{"compound": "fluorosilicate glass (SiOF) with 7% F (modelled as Si36F8O68)", "system": "one H2O molecule, at one cell's lowest site, centred 3.23 Å from the nearest atom of the undisturbed glass, closest contact H to F 2.33 Å, at rest", "method": "r2SCAN+rVV10", "remark": "the glass is a bond-switching model", "harmonic wavenumber of the guest with the glass held still (7th highest mode) [cm-1]": 90, "harmonic wavenumber of the guest with the glass held still (8th highest mode) [cm-1]": 80}
{"compound": "NH2/NH-terminated β-Si3N4(0001) (6.0 NH2 nm⁻², 6.0 NH nm⁻²)", "system": "band of the C-H stretch of CH3 bonded to N (the lower in wavenumber of 2 such; 2 modes per cell) at the reacting site after the step N-H* + SiMe3(NMe2) → N-SiMe2(NMe2)* + CH4, cell covering 1.5 square nanometres", "method": "rev-vdW-DF2", "remark": "not checked against measurements; the product may have lower forms", "infrared intensity (per cell, field normal to the surface) [km/mol]": 120}
{"compound": "the gas-phase ion-pair formation e⁻ + IrF(CO) → IrF⁻ + CO⁺ + e⁻", "method": "r2SCAN-D4//ωB97X-D3(BJ)", "remark": "not checked against measurements", "thermochemical threshold energy at 0 K [eV]": 15.21}
{"compound": "InAs (F-43m) with Ge replacing 3.12% of the In atoms (5.6×10²⁰ cm⁻³)", "system": "without spin-orbit coupling, r2SCAN+rVV10 cell size and shape kept as before doping, periodically spaced neutral dopants", "method": "LAK on r2SCAN geometries", "remark": "the same calculation in HSE06 missed its lab check", "calculated change in the band gap on doping (between the host-like band edges) [eV]": -0.156}
{"compound": "Al(EtCp)Cl2 adsorbed on Al/Ni-terminated NiAl(110)", "method": "rev-vdW-DF2", "remark": "this method missed its lab check on binding energies", "harmonic free energy of adsorption at 10 Pa (200 °C) [eV]": -0.40, "harmonic free energy of adsorption at 10 Pa (300 °C) [eV]": -0.12, "harmonic free energy of adsorption at 10 Pa (400 °C) [eV]": 0.14}
{"compound": "AlHI2 adsorbed on Al/Rh-terminated RhAl(110)", "method": "detailed balance with unit sticking on RPBE//rev-vdW-DF2", "remark": "the same calculation in rev-vdW-DF2 missed its lab check on binding energies; a bond is so stretched that an adsorbate may be little more than its pieces; some starts fell apart, so it may be short-lived", "log10 of the desorption rate constant in s⁻¹ (200 °C)": -1.7, "log10 of the desorption rate constant in s⁻¹ (300 °C)": 1.5, "log10 of the desorption rate constant in s⁻¹ (400 °C)": 3.7}
{"compound": "gas-phase dissociative ionization e⁻ + SiH2(OiPr) → SiH(OiPr)⁺ + H + 2 e⁻", "method": "ωB97M-V//ωB97X-D3(BJ)", "remark": "not checked against measurements", "thermochemical threshold energy at 0 K [eV]": 10.37}
{"compound": "coherent epitaxial Ir film on Os(0001)", "system": "3 ML", "method": "r2SCAN+rVV10", "work function [eV]": 5.64, "shortest distance from the first layer to substrate Os [Å]": 2.69, "Bader charge per atom of the first layer [e]": -0.09, "magnitude of the top layer's Hirshfeld spin moment per atom [μB]": 0.00, "top layer's d-band centre relative to the Fermi level [eV]": -2.30}
{"compound": "amorphous InGaZnO4 surface with an OH density of 6.9 nm⁻²", "system": "etch step *Zn + *OH + HF(g) + H2O(g) → *Zn-F + H2O(g) + H2O(g) (HF turning OH into H2O, with H2O as the proton's relay, with its F going to Zn), simulation cell with a 1.16 nm² cross-section parallel to the surface", "method": "HSE06-D3(BJ)//r2SCAN+rVV10", "remark": "not checked against measurements; a better way to the gas may need less; one patch of a glass that a learned potential made; the surface is metastable, as it has a lower form", "desorption energy of both gaseous products [eV]": 2.28}
{"compound": "short-circuited Ir(001)/PbTiO3(001)/Ir(001) capacitor with a tetragonal P4mm film", "system": "17 cation planes thick, ending in PbO, fcc Ir strained to fit the film, abrupt single-domain model", "method": "r2SCAN+rVV10", "remark": "not checked against measurements", "out-of-plane polarization in the film's middle as a share of the bulk's [%]": 104}
{"compound": "a-InZnO (In:Zn = 1:2)", "system": "O atom (bonded to 2 In and 2 Zn; 2.60 Å from the defect) at an O vacancy (charge +2; the missing O was bonded to 4 In; nearest metals In at 2.1 Å, In at 2.2 Å, In at 2.4 Å, In at 2.8 Å and Zn at 3.0 Å)", "method": "LAK on r2SCAN geometries", "remark": "such values missed their lab check; a learned potential made the glass; includes a lasting rearrangement of the glass", "quadrupole coupling C_Q of ¹⁷O [MHz]": -3.37}
{"compound": "(111) face of bare copper", "system": "ordered monolayer of the carboxylic acid C5H10O2 (R-COOH → RCOO* + ½ H2, R = butyl), areal density 3.64 nm⁻², 1-molecule supercell", "method": "rev-vdW-DF2", "remark": "this kind of calculation missed its lab check; such changes were mostly too negative", "change in work function on coating [eV]": -0.92}